ordered Ge0.75Si0.25 in #187 (uniaxial strain ∥ [0001]: -1%) was studied in PET-OMAD-S (machine-learned potential), where its total energy per atom referenced to zero strain equals 0.855 meV per atom and its uniaxial normal stress (compression negative) equals -1.296 GPa.

A sheet of PdPtSe2S2 (+1.5% uniaxial strain along a shortest lattice vector) was studied in GGA-PBEsol, where its total energy per atom referenced to zero strain equals 1.788 meV per atom and its in-plane uniaxial stress (+ tensile, − compressive) equals 0.791 N/m.

Within MACE-MPA-0 (machine-learned potential), PbSiGe2 in P3m1 (-0.8% uniaxial strain along [1-100]) is found to have a total energy per atom referenced to zero strain of 0.305 meV per atom and a uniaxial normal stress (compression negative) of -0.459 GPa.

MnFe3N in Pm-3m (-3% uniaxial strain along [110], other dimensions held) was studied in PET-OMat-S (machine-learned potential), where its total energy per atom referenced to zero strain equals 7.530 meV per atom and its uniaxial normal stress (compression negative) equals -7.567 GPa.

A two-dimensional structure of ordered W0.5Mo0.5S2 (biaxially strained in plane by -1.5%) was studied in GGA-PBE, where its total energy per atom referenced to zero strain equals 7.542 meV per atom and its mean in-plane 2D stress (positive = tensile) equals -2.705 N/m.

α-tungsten diphosphide ([010]–[001] shear strain: +1.5%) was studied in MACE-MPA-0 (machine-learned potential), where its total energy per atom referenced to zero strain equals 1.076 meV per atom and its τ equals 1.540 GPa.

SiGe in Cm (-3% uniaxial strain along [100]) was studied in GFN1-xTB (tight binding), where its total energy per atom referenced to zero strain equals 6.455 meV per atom and its uniaxial normal stress (compression negative) equals -2.939 GPa.

Within GGA-PBE, Ni2Pt2GeSi3 in #6 (uniaxial strain ∥ [010]: +0.8%) is found to have a total energy per atom referenced to zero strain of 0.333 meV per atom and a uniaxial normal stress (compression negative) of 0.834 GPa.

Ga6N5P in #8 ((001)-plane biaxial strain: +1%) was studied in GFN1-xTB (tight binding), where its total energy per atom referenced to zero strain equals 1.391 meV per atom and its average of the two in-plane principal stresses (tension taken as positive) equals 1.515 GPa.

zinc telluride (ZnTe) in #216 (uniaxial ε_[110] = -4.5%, ε⊥ = 0) was studied in GGA-PBE, where its total energy per atom referenced to zero strain equals 15.65 meV per atom and its uniaxial normal stress (compression negative) equals -3.925 GPa.

Within PET-OMat-S (machine-learned potential), CuAu-type copper indium diselenide ((001)-plane biaxial strain: +1%) is found to have a total energy per atom referenced to zero strain of 0.947 meV per atom and an average of the two in-plane principal stresses (tension taken as positive) of 0.591 GPa.

Within MACE-MPA-0 (machine-learned potential), SnGeTe2 in R-3m (+3.6% biaxial strain in the (0001) plane) is found to have a total energy per atom referenced to zero strain of 12.67 meV per atom and an average of the two in-plane principal stresses (tension taken as positive) of 1.856 GPa.

Nb3CN2 in #12 (uniaxial strain ∥ [001]: +2.4%) was studied in PET-MAD-S 1.6 (machine-learned potential), where its total energy per atom referenced to zero strain equals 5.961 meV per atom and its uniaxial normal stress (compression negative) equals 7.223 GPa.

Sc2InAlN4 in #10 ((010)-plane biaxial strain: -3%) was studied in GGA-PBE, where its total energy per atom referenced to zero strain equals 29.93 meV per atom and its average of the two in-plane principal stresses (tension taken as positive) equals -14.63 GPa.

zinc-blende gallium(III) nitride in #216 ((110)-plane biaxial strain: -2.4%) was studied in Tersoff (force field), where its total energy per atom referenced to zero strain equals 16.43 meV per atom and its average of the two in-plane principal stresses (tension taken as positive) equals -9.832 GPa.

Within PET-OMat-S (machine-learned potential), ordered Hf0.5Ti0.5O2 in #47 (uniaxial strain ∥ [010]: +1.5%) is found to have a total energy per atom referenced to zero strain of 2.991 meV per atom and a uniaxial normal stress (compression negative) of 5.396 GPa.